[PBE0-D3(BJ)//ωB97X-D3(BJ)] gas-phase dissociative electron attachment e⁻ + tfac → CH3C(O)CHCCF3⁻ + O, parent molecule: the neutral radical of the trifluoroacetylacetonato ligand (remark: not checked against measurements): thermochemical threshold energy at 0 K = 2.95 eV
[DFT-r2SCAN] reduced-density amorphous InGaZnO4 (ρ = 4.75 g cm⁻³), In atom (with a share of the trapped electrons; neighbours O at 2.24, 2.25, 2.44 and 2.63 Å; nearest metal Ga at 3.15 Å; 3.74 Å from the defect) at an O vacancy holding one H (charge -1; as H on metal; the missing O was bonded to 2 In and 1 Ga; nearest metals Ga at 1.7 Å, In at 2.6 Å, Ga at 3.2 Å, Zn at 3.3 Å and In at 3.5 Å) (remark: a learned potential made the glass; it may ionize in a larger cell; metals trap two of the electrons, and in HSE06 such forms are almost never as stable as charge +1): gain of s electrons in the atom's sphere (relative to the same atom without the defect) = 0.32
[ωB97X-D3(BJ)] gaseous Sn(OMe)4, name: tetramethoxotin: Sn-O distance (center to ligand) = 1.939 Å, smallest O-Sn-O angle = 107 degrees, largest O-Sn-O angle = 115 degrees
[r2SCAN+rVV10] OH-terminated amorphous Al2O3 (7.2 OH nm⁻²), reaction Hf(MeCp)2Me2 → Hf(MeCp)2Me* + Me* (Hf(MeCp)2Me2 = dimethylbis(methylcyclopentadienyl)hafnium), A = 2.22 nm² per cell (remark: one patch of a glass that a learned potential made; the slab has a lower form): Bader charge of the reacting Al atom at the transition state = 2.58 e, Bader charge of the reacting O atom at the transition state = -1.41 e, Bader charge of the reacting Hf atom at the transition state = 2.21 e, Bader charge of the reacting C atom at the transition state = -0.62 e
[PBEsol + defect scattering theory] Al3Zr (I4/mmm), Al vacancy, the 4d Al site, D023 structure (remark: not checked against measurements): residual resistivity in the dilute limit (averaged over directions) = 15.8 μΩ cm per at.%
[rev-vdW-DF2] adatom of hydrogen on the (100)-oriented palladium surface, 1.6 H/nm², most stable site: height of H above the clean surface's top atoms = 1.06 Å, distance from H to the nearest Pd = 1.72 Å, Bader charge of H = -0.06 e
[HSE06 on r2SCAN+rVV10 geometries] slab model of the orthorhombic Pca21 HfO2 (001) surface (free-standing, 6 cation layers), 2 H2O added per 26 Å² cell on each of the two surfaces, polar c axis, (+) and (−) faces those of the as-cut slab (remark: the same calculation in r2SCAN+rVV10 missed its lab check; the film left that phase as it relaxed, and what it became depends on the search; rough, as the bare film leaves this phase): energy change from the bare film (per H2O taken up, negative if favorable) = -1.208 eV
[r2SCAN+rVV10] OH-terminated α-cristobalite SiO2(101) with 4.9 single Si-OH groups per nm², band of the Si-O stretch of OH bonded to Si (mixed with the motion of the slab's own bonds; one mode per cell) at the reacting site after the step O-HfCl3* + N2H4 → O-HfCl2(NHNH2)* + HCl (earlier: HfCl4 binds at O-H and loses Cl as HCl), in-plane cell area of 1.6 nm² (remark: such values missed their lab check in r2SCAN+rVV10; the product may have lower forms): harmonic wavenumber = 960 cm-1, harmonic wavenumber with D in place of H = 953 cm-1
[RPBE//rev-vdW-DF2] the reaction CHCHCHCHC* + O* → CHCCHCHC* + OH* on Ru(10-11) (remark: not checked against measurements): reaction energy (each species adsorbed separately) = 0.50 eV
[HSE06 on r2SCAN geometries] amorphous indium gallium zinc oxide with an atomic ratio of In:Ga:Zn = 3:1:1, In atom (bonded to 5 O at 2.05 to 2.17 Å), melt-quench model no. 1, without defects (remark: such values missed their lab check, which had only other elements; a learned potential made the glass): quadrupole coupling C_Q of ¹¹⁵In = 161 MHz
[r2SCAN+SOC + Boltzmann transport with a constant mean free path] HfPdGe (P21/m), r2SCAN structure, axes b < a < c (remark: not checked against measurements): transverse orbital magnetoresistance Δρ/ρ (averaged over three axes, with field times mean free path at 100 T nm) = 2.8 %, transverse orbital magnetoresistance Δρ/ρ (averaged over three axes, with field times mean free path at 1000 T nm) = 80 %, longitudinal orbital magnetoresistance Δρ/ρ (averaged over three axes, with field times mean free path at 100 T nm) = 1.4 %, longitudinal orbital magnetoresistance Δρ/ρ (averaged over three axes, with field times mean free path at 1000 T nm) = 28 %
[ωB97M-V//PBE0-D3(BJ)] the gas-phase reaction NbCl5 + H2O → NbCl4(OH) + HCl (remark: not checked against measurements): reaction enthalpy at 298 K = -6.7 kJ/mol, Gibbs energy of reaction at 298 K and 1 bar = -10 kJ/mol, Gibbs energy of reaction at 500 K and 1 bar = -12 kJ/mol, Gibbs energy of reaction at 700 K and 1 bar = -16 kJ/mol
[PBE0-D3(BJ)] gaseous Hf(OMe)3(OEt): dipole moment = 0.18 D, HOMO energy = -7.46 eV, theoretical HOMO-LUMO gap = 7.19 eV, zero-point energy = 508.3 kJ/mol, standard entropy at 298 K = 575 J/(mol K), harmonic wavenumber of the strongest infrared band = 1229 cm-1
[DFT-HSE06] diamond cubic Si (Fd-3m), Au on Si's site, charge +1, spin 1, about Cs symmetry, nucleus: Si with 4 Si at 2.35 to 2.36 Å, 5.94 Å from the atom with the most spin, mean of 2 alike (remark: the ground state is unsure): net spin on the atom (in its Voronoi cell) = 0.034 electrons, net s spin on the atom (in its PAW sphere) = 0.002 electrons, net p spin on the atom (in its PAW sphere) = 0.014 electrons, net d spin on the atom (in its PAW sphere) = 0.001 electrons
[r2SCAN+rVV10] Co(0001) (clean surface), reaction MoO2Br2 → MoO2Br* + Br*, A = 0.84 nm² per cell (remark: not checked against measurements): reaction energy (from the separated reactants to the adsorbed products, with the surface annealed) = -3.38 eV
[ωB97X-D3(BJ)] the reactant complex of the gas-phase reaction Al(CH3CH(CH3)O)(CH3)2 + Si(OCH3)(OSiH3)3 → Al(CH3CH(CH3)O)(CH3O)(CH3) + Si(CH3)(OSiH3)3, singlet; second reactant: a molecular model of a methoxy group; surface modeled: silica: entropy at 298 K and 1 bar relative to the separated reactants = -262.8 J/(mol K), total Hirshfeld charge on the first reactant's atoms = -0.18 e
[r2SCAN+rVV10//rev-vdW-DF2] elementary step CH3C* → CH2C* + H* at the Al/Rh-terminated (110) surface of RhAl (remark: the same calculation in rev-vdW-DF2 missed its lab check): activation barrier from the adsorbed reactant = 0.61 eV
[PBE0-D3(BJ)] gas-phase reaction PtF4 → PtF3 + F (remark: not checked against measurements; spin-orbit coupling is treated only roughly): reaction enthalpy at 298 K = 287.7 kJ/mol, reaction entropy at 298 K and 1 bar = 151 J/(mol K)
[DFT-r2SCAN] zinc-blende InP (F-43m), O on P's site next to O on P's site, in its lowest form at each charge: lowest principal value of the elastic dipole (positive if it expands the crystal) (charge +2, Fermi level at the valence band top) = -13.7 eV, middle principal value of the elastic dipole (positive if it expands the crystal) (charge +2, Fermi level at the valence band top) = -9.9 eV, highest principal value of the elastic dipole (positive if it expands the crystal) (charge +2, Fermi level at the valence band top) = -3.9 eV
[DD-RSH-CAM] beta-Si3N4, point defect Zr_Si (remark: this charge state isn't settled): distance from the Zr atom to its nearest neighbour, N (charge +1) = 1.97 Å, displacement of the Zr atom from the lattice site (charge +1) = 0.15 Å, distance from the Zr atom to its nearest neighbour, N (charge 0) = 1.99 Å, displacement of the Zr atom from the lattice site (charge 0) = 0.15 Å, distance from the Zr atom to its nearest neighbour, N (charge -1) = 2.01 Å, displacement of the Zr atom from the lattice site (charge -1) = 0.30 Å
[harmonic transition-state theory on optB88-vdW//rev-vdW-DF2] reaction MoO(CH3)Cl2* + H* → MoOCl2* + CH4* on the Mo(110) surface (remark: the same calculation in rev-vdW-DF2 missed its lab check on barriers; a bond is so stretched that an adsorbate may be little more than its pieces; a lower path, on which other bonds change too, may exist; the barrier may be far too high, as the path may not begin at the reactant's lowest pose; further bonds break past the saddle): log10 of the forward rate constant in s⁻¹ (200 °C, per site at unit coverages) = -4.0, log10 of the forward rate constant in s⁻¹ (300 °C, per site at unit coverages) = -1.0, log10 of the forward rate constant in s⁻¹ (400 °C, per site at unit coverages) = 1.1
[r2SCAN+rVV10] InF3(01-12), top In atom (originally bonded to 6 F) carrying 1 C2H5 (the surface has 1 F fewer), 1.17 nm² cell (remark: a state may be metastable): Bader charge of the In atom = 1.91 e, total Bader charge of the ligands = -0.27 e, outward displacement of the In atom = 0.23 Å, length of the In atom's shortest bond to the surface = 2.11 Å, number of the In atom's remaining bonds to the surface = 5
[DFT-PBEsol] polar Pca2₁ phase of Hf0.25Zr0.75O2 with 6.25 cat.% Ge, fully relaxed, single Zr23Hf7Ge2O64 SQS (remark: not checked against measurements): lattice constant a = 5.274 Å, lattice constant b = 5.024 Å, lattice constant c = 5.053 Å
[DFT-PBEsol] ZnO, point defect La_Zn, in the q = +1 charge state: distance from La to O (the 3 nearest O) = 2.24 Å, stretching force constant between La and O (the 3 nearest O) = 8.4 eV/Å², distance from La to O (the 4th nearest O) = 2.28 Å, stretching force constant between La and O (the 4th nearest O) = 6.8 eV/Å²
[RPBE on rev-vdW-DF2 geometries] single Mo atom on freestanding 1H-NbS2 monolayer with one S vacancy in the top S layer (remark: not checked against measurements; a trap on the path costs more to leave; from below, a trap on the path costs more to leave): barrier to pass through the sheet from where it lands (from above) = 1.53 eV, barrier to pass through the sheet from where it lands (from below) = 1.55 eV
[r2SCAN-D4/SMD//B3LYP-D4] Si-N bond-breaking step in wet etching of SiCN (modeled by the Si(NH2)3-N(CH3)2 cluster) by liquid water, pure water, 3 explicit water molecules added, via the associative pathway (remark: this method missed its lab check; the change with temperature is unreliable; ωB97M-V's Si-N barriers are far below those from measured etch rates): log10 of the Eyring rate per bond in s⁻¹ (80 °C, in pure water) = 5.0, log10 of the Eyring rate per bond in s⁻¹ (160 °C, in pure water) = 5.0
[HSE06 on r2SCAN+rVV10 geometries] tetragonal (P42/nmc) HfO2 with Nb on 12.5% of the cation sites and N on 6.25% of the anion sites, stress-free, one quasi-random Hf28Nb4O60N4 cell (remark: the same calculation in r2SCAN+rVV10 missed its lab check): energy relative to the polar Pca21 phase = 54.9 meV per formula unit
[RPBE//rev-vdW-DF2] CHCHCHCHC(ads) → CHCHCHC(ads) + CH(ads) on mixed-terminated (N/Ti) TiN(100) (remark: not checked against measurements): reaction energy (each species adsorbed separately) = 1.04 eV
[a collision-limit estimate on ωB97M(2)//PBE0-D3(BJ)] gas-phase reaction Fe(guan)2 → Fe(guan) + guan, guan: N,N'-diisopropyl-2-dimethylamidoguanidinato (remark: not checked against measurements; a ground state's spin is unsure): log10 of an upper bound on the high-pressure rate constant in s⁻¹ (200 °C) = -24.9, log10 of an upper bound on the high-pressure rate constant in s⁻¹ (300 °C) = -16.8, log10 of an upper bound on the high-pressure rate constant in s⁻¹ (400 °C) = -11.1
[r2SCAN+rVV10] AlN(10-10) with NH2 and H coadsorbed on all surface Al and N sites, respectively (one per site), reaction N-AlMe2* + N → N-AlMe(CH2)* + NH (hydrogen abstraction by a radical; following N-H* + AlMe3 → N-AlMe2* + CH4; the grafted Al is bonded to one N and one NH2 of the surface), in-plane supercell area of 0.93 nm²: theoretical gap of the thin slab with its surface states (before the step) = 4.17 eV, theoretical gap of the thin slab with its surface states (at the transition state) = 2.26 eV, theoretical gap of the thin slab with its surface states (after the step, with any gaseous product gone) = 2.83 eV
[DD-r2SCAN] 4H-SiC, point defect Ag_Si, Si(h) site, total magnetization 3 μ_B (q = 0) and 2 μ_B (q = -1) (remark: the spin is unsure): transition level above valence band (0/-1) = 1.66 eV, transition level below conduction band (0/-1) = 1.84 eV
[DFT-PBEsol] (2×1)-reconstructed Ge(100) surface with each dimer capped by one OH and one H and all OH on the same side of the row, band of the skeletal bend at Hf bonded to three N and O (mixed with the torsion of CH3 bonded to N; skeletal bend at N bonded to two C and Hf; one mode per cell) at the reacting site after the step O-H* + Hf(NMe2)4 → O-Hf(NMe2)3* + HNMe2, in-plane cell area of 1.3 nm² (remark: not checked against measurements; the product may have lower forms; rough, from few k-points): infrared intensity (per cell, summed over both in-plane directions) = 48 km/mol